First-principles data

According to r²SCAN with HSE06 band edges, Ho-site Er in monoclinic Ho3LiGe2O8F2 (No. 15) (4e site at (0, 0.71, 0.25), most favorable growth conditions for the defect) (remark: further charges may be stable) has a formation energy (EF = Eg/2) of 0.00 eV. According to r²SCAN with HSE06 band edges, interstitial H in triclinic Zr3HfO8 (No. 1) (in the growth regime where the defect forms most readily) has an energy of formation for net charge +1 with the electron chemical potential at the VBM of -1.88 eV and an energy of formation for net charge -1 with the electron chemical potential at the VBM of 5.87 eV. According to r2SCAN meta-GGA, Si-site Al complexed with a N vacancy defect in β-Si3N4 (No. 176) has a pair binding energy for Al_Si^{-} + Vac_N^{3+} ⇌ (Al_Si–Vac_N)^{2+} (positive = bound) of 2.20 eV, a pair binding energy for Al_Si^{-} + Vac_N^{+} ⇌ (Al_Si–Vac_N)^{0} (positive = bound) of 1.38 eV, a pair binding energy for Al_Si^{-} + Vac_N^{0} ⇌ (Al_Si–Vac_N)^{-} (positive = bound) of 0.68 eV and a pair binding energy for Al_Si^{-} + Vac_N^{-} ⇌ (Al_Si–Vac_N)^{2-} (positive = bound) of -0.25 eV. According to r²SCAN+rVV10 on a learned potential's paths, Vac_Se migration in rhombohedral Sb2Se3 (ion charge: -2, path: the easiest that leads in all three directions) has an energy barrier for 3D migration of 1.52 eV. At the r2SCAN meta-GGA level, tetragonal Ag5LaLi4 (No. 123) shows a formation energy of -0.2 eV/atom. At the r²SCAN with HSE06 band edges level, Cu-site Tb in orthorhombic NbCu3Se2S2 (No. 35) (Wyck. 4c, x/a = 0.25, y/b = 0.25, z/c = 0.48) (remark: further charges may be stable) shows a number of unpaired spins in the +2 charge state (4f electrons not counted) of 0.00, a number of unpaired spins in the +1 charge state (4f electrons not counted) of 1 and a number of unpaired spins in the 0 charge state (4f electrons not counted) of 0.00. According to r²SCAN with HSE06 band edges, cubic ZnO2 (No. 205) has a p-type Fermi-level pinning energy relative to the valence band maximum of -0.59 eV and an n-type Fermi-level limit below the conduction band edge of 2.55 eV. According to HSE06 hybrid DFT, Al-site Si in AlN has a spin magnetic moment in the +1 charge state of 0 Bohr magnetons and a spin magnetic moment in the -1 charge state of 0 Bohr magnetons.